Relaxed structures from a DFT study of In on Ga's site next to Sn on Ga's site in Ga2O3 (C2/m); on the Ga site with 6 O at 1.94 to 2.07 Å

They can include metastable forms, forms that only their symmetry keeps from distorting, and reference structures, such as a clean host or a free molecule. Many lattices were held, and may come from another functional. Learned potentials proposed many of the starting structures, and made any amorphous part.

A supercell with the defect (66 Ga, 1 In, 102 O and 1 Sn atoms, charge +1), relaxed in r2SCAN:
170
Lattice="-3.3507 -4.5598 -11.2842 -1.3888 -12.1593 5.641 -10.8679 6.0797 -5.6454" pbc="T T T"
Ga -13.516 1.516 -15.267
O -13.036 -4.568 -13.498
O -13.066 -1.52 -13.494
O -13.048 1.523 -13.493
Ga -10.178 -3.042 -12.949
Ga -10.176 -0.009 -12.95
O -9.178 -4.558 -12.663
O -9.182 -1.527 -12.657
Ga -13.4 -6.085 -12.34
Ga -13.391 -3.05 -12.342
Ga -13.39 0.003 -12.337
O -11.516 -3.038 -11.651
O -11.511 -6.088 -11.645
O -5.386 -4.563 -11.643
O -11.513 -0.003 -11.647
O -13.571 -7.605 -10.94
O -7.438 -6.078 -10.941
O -13.573 -4.56 -10.943
O -7.441 -3.048 -10.933
O -13.561 -1.523 -10.946
Ga -11.693 -4.544 -10.258
Ga -5.544 -3.046 -10.251
Ga -11.677 -1.511 -10.251
Ga -11.704 -10.65 -10.241
Ga -11.69 -7.595 -10.237
Ga -5.55 -6.082 -10.247
Ga -11.682 1.519 -10.241
O -9.77 -7.6 -9.855
O -3.649 -6.082 -9.906
O -9.793 -4.534 -9.937
O -9.779 -1.508 -9.919
O -9.781 1.514 -9.916
Ga -8.789 -9.155 -9.667
Ga -8.789 -6.046 -9.667
Ga -8.781 -3.025 -9.637
Ga -8.774 0.003 -9.624
O -12.058 -12.162 -9.077
O -12.077 -9.134 -9.109
O -5.923 -7.601 -9.076
O -12.078 -6.059 -9.116
O -5.903 -4.56 -9.096
O -12.064 -3.025 -9.094
O -5.914 -1.538 -9.083
O -12.059 0.003 -9.086
O -12.049 3.038 -9.08
O -8.248 -9.286 -7.926
O -8.269 -5.926 -7.909
O -8.315 -2.989 -7.86
O -8.303 0.02 -7.851
O -8.312 -12.2 -7.849
Ga -5.438 -10.657 -7.313
Ga -11.655 -9.157 -7.331
Ga -5.363 -7.613 -7.335
Ga -11.671 -6.04 -7.335
Ga -5.422 -4.551 -7.339
Ga -11.597 -3.018 -7.319
Ga -5.449 -1.52 -7.312
Ga -11.576 0.009 -7.313
Ga -11.573 3.04 -7.308
O -10.753 -7.594 -7.065
O -4.438 -12.171 -7.019
O -10.584 -10.633 -7.027
O -4.429 -9.146 -7.013
O -4.442 -6.067 -6.99
O -10.614 -4.552 -7.033
O -4.449 -3.034 -7.008
O -10.582 -1.512 -7.024
O -10.575 1.524 -7.02
O -10.573 4.559 -7.027
In -8.717 -7.623 -6.764
Ga -8.664 -13.707 -6.688
Ga -8.669 -10.705 -6.685
Ga -8.715 -4.478 -6.727
Ga -2.547 -3.04 -6.685
Ga -8.678 -1.482 -6.695
Ga -8.67 1.531 -6.688
O -6.77 -13.692 -6
O -6.76 -10.667 -5.991
O -12.932 -9.136 -5.987
O -6.673 -7.622 -5.972
O -12.939 -6.064 -5.983
O -6.765 -4.525 -6.015
O -6.78 -1.507 -6.002
O -6.782 1.525 -5.993
O -8.828 -12.18 -5.287
O -2.697 -4.558 -5.294
O -8.829 -3.031 -5.294
O -2.714 -1.522 -5.282
O -8.837 0.006 -5.291
O -8.836 3.041 -5.29
O -8.807 -9.207 -5.241
O -8.876 -5.993 -5.244
Ga -6.931 -12.192 -4.597
Ga -6.914 -9.209 -4.582
Ga -13.085 -7.605 -4.601
Sn -6.912 -6.066 -4.584
Ga -6.937 -2.961 -4.61
Ga -6.951 0.027 -4.595
Ga -6.955 3.043 -4.589
O -5.029 -15.203 -4.269
O -5.026 -12.174 -4.266
O -11.16 -7.615 -4.299
O -11.19 -4.539 -4.279
O -5.033 -3.037 -4.264
O -11.164 -1.519 -4.282
O -5.046 0.007 -4.269
O -11.168 1.521 -4.272
O -5.015 -9.131 -4.249
O -4.932 -6.076 -4.226
Ga -4.025 -13.69 -3.975
Ga -4.021 -10.662 -3.974
Ga -10.172 -9.136 -3.968
Ga -3.968 -7.641 -3.961
Ga -3.972 -4.514 -3.959
Ga -10.172 -3.034 -3.986
Ga -4.044 -1.505 -3.978
Ga -10.174 0.001 -3.982
Ga -10.167 3.037 -3.988
Ga -10.249 -6.067 -3.949
O -7.283 -10.684 -3.419
O -7.3 -7.667 -3.398
O -7.283 -4.475 -3.392
O -7.305 -1.493 -3.436
O -7.316 1.529 -3.434
O -3.556 -13.683 -2.198
O -3.56 -10.649 -2.197
O -9.695 -9.112 -2.202
O -3.554 -7.61 -2.185
O -9.682 -6.078 -2.209
O -3.55 -4.55 -2.188
O -9.69 -3.046 -2.215
O -3.56 -1.521 -2.21
O -3.56 1.507 -2.208
Ga -6.831 -1.51 -1.664
Ga -6.829 -10.654 -1.644
Ga -6.819 -7.617 -1.604
Ga -6.812 -4.533 -1.604
O -5.836 -12.171 -1.361
O -5.828 -9.135 -1.365
O -5.83 -6.077 -1.423
O -11.959 -4.567 -1.384
O -5.822 -3.018 -1.344
Ga -3.919 -0.005 -1.054
Ga -3.941 -12.165 -1.036
Ga -3.925 -9.13 -1.033
Ga -10.064 -7.598 -1.045
Ga -3.915 -6.083 -1.043
Ga -10.058 -4.555 -1.046
Ga -3.91 -3.031 -1.042
O -2.047 -9.114 -0.352
O -8.178 -7.602 -0.35
O -2.037 -6.077 -0.357
O -8.166 -4.556 -0.348
O -2.032 -3.036 -0.348
O -10.229 -6.087 0.342
O -4.094 -4.562 0.338
O -4.11 -10.633 0.362
O -4.103 -7.592 0.356
Ga -2.205 -7.603 1.043
Ga -2.205 -4.567 1.044
Ga -2.231 -10.634 1.053
O -6.444 -6.103 1.322
O -6.439 -9.12 1.37
Ga -5.441 -10.634 1.668
Ga -5.433 -7.608 1.666
O -2.551 -12.166 2.204
O -2.575 -9.115 2.206
O -2.546 -6.087 2.197
Ga -2.095 -12.162 3.98
Ga -2.086 -9.126 3.975
